Calculated properties

Q: What does DFT (PBEsol) give for the As_Ge defect (site 3 of 10) in Sn₂Ge₅ in No. 8 (1-in-30 replacement) (remark: doubtful)?
A: The substitution energy is 0.15 eV.

Q: What does DFT-LDA give for the As_S defect (site 2 of 3) in a sheet of HfPt₂S₃Se₃ (1-in-9 replacement) (remark: doubtful: it includes the strain energy of another functional's geometry)?
A: The substitution energy is 0.80 eV.

Q: What does DFT (PBEsol) give for the S_O defect (next to 2 Mn and 1 W) in Mn₂HfWO₈ in No. 65 (1-in-16 replacement) (remark: not the ground state)?
A: The substitution energy is 3.30 eV.

Task: estimate the HSE06 hybrid DFT result for the N_B defect in YRh₄B₄ in No. 137 (1-in-16 replacement).
Answer: substitution energy 1.61 eV

Q: What does DFT (PBEsol) give for Mn substituting for Au in A15 Ta3Au in Pm-3n (1 in 8)?
A: The substitution energy is -0.40 eV.

Q: What does HSE06 hybrid DFT give for the Na_W defect in WAl₅ in No. 182 (1-in-8 replacement)?
A: The substitution energy is 3.42 eV.

Task: estimate the PET-MAD-S 1.6 (machine-learned potential) result for the K_Ba defect in Ba₂Mg₁₇ in No. 166 (1-in-4 replacement).
Answer: substitution energy 1.32 eV

Q: What does MACE-MPA-0 (machine-learned potential) give for Cu substituting for In (6-fold site) in Pt2In3 in P-3m1 (1 in 18)?
A: The substitution energy is 0.56 eV.

Q: What does r2SCAN+SOC give for Sn substituting for Al in ScAl2Si in P4/mmm (1 in 16)?
A: The substitution energy is 0.54 eV.

Q: What does DFT (PBEsol) give for the Ge_P defect (next to 2 Ga and 2 In) in In₃Ga₂P₂As₃ in No. 8 (1-in-6 replacement)?
A: The substitution energy is 1.16 eV.

Q: What does HSE06 hybrid DFT give for the Te_Sb defect in InGa₄As₄Sb in No. 44 (1-in-5 replacement) (remark: doubtful)?
A: The substitution energy is 0.49 eV.

Task: estimate the HSE06 hybrid DFT result for the Ag_Co defect in C15 TiCo₂ in No. 227 (1-in-16 replacement).
Answer: substitution energy 1.28 eV

Task: estimate the optB88-vdW result for the Te_Cl defect (2-fold site) in TaOCl₂Br in No. 12 (1-in-12 replacement) (remark: doubtful: it includes the strain energy of another functional's geometry).
Answer: substitution energy 2.93 eV

Task: estimate the PET-OMat-S (machine-learned potential) result for W substituting for V in NbVS5 in P21/m (1 in 4) (remark: doubtful: it includes the strain energy of another functional's geometry).
Answer: substitution energy 0.65 eV

Task: estimate the HSE06 hybrid DFT result for the Ca_Au defect in body-centered cubic gold (1-in-32 replacement).
Answer: substitution energy -1.87 eV

Q: What does optB88-vdW give for the Sb_P defect (site 2 of 2) in CsSiP₂O₇F in No. 4 (1-in-8 replacement) (remark: doubtful: it includes the strain energy of another functional's geometry)?
A: The substitution energy is 4.93 eV.

Q: What does DFT (PBEsol) give for the Bi_In defect in IGZO (InGaZnO₄) in No. 160 (1-in-4 replacement)?
A: The substitution energy is 1.59 eV.

Q: What does DFT (PBEsol) give for the Ga_Zn defect in Pd₉CuZn₂ in No. 123 (1-in-8 replacement)?
A: The substitution energy is -0.59 eV.

Q: What does HSE06 hybrid DFT give for the Ba_La defect in LaNi₂In in No. 194 (1-in-8 replacement) (remark: doubtful: it includes the strain energy of another functional's geometry)?
A: The substitution energy is 1.25 eV.

Q: What does DFT (PBEsol) give for the Re_Al defect in trititanium aluminide (Ti₃Al) in No. 194 (1-in-6 replacement)?
A: The substitution energy is 1.45 eV.

Q: What does r2SCAN+SOC give for the Pd_Rh defect (site 1 of 3) in Sr₂Rh₄AgSb₃ in No. 115 (1-in-16 replacement) (remark: doubtful: it includes the strain energy of another functional's geometry)?
A: The substitution energy is 0.09 eV.

Task: estimate the SevenNet-l3i5+D3(BJ) (machine-learned potential) result for Bi substituting for Sn in SrSnO3 in Cmcm (1 in 6).
Answer: substitution energy 2.34 eV

Task: estimate the BEEF-vdW result for the Au_Ru defect in MgRu₂Ge₂ in No. 127 (1-in-12 replacement) (remark: doubtful: it includes the strain energy of another functional's geometry).
Answer: substitution energy 1.40 eV

Q: What does SOGGA give for the Ga_Sn defect in Ni₆SnSe₂ in No. 8 (1-in-4 replacement) (remark: doubtful: it includes the strain energy of another functional's geometry)?
A: The substitution energy is -0.39 eV.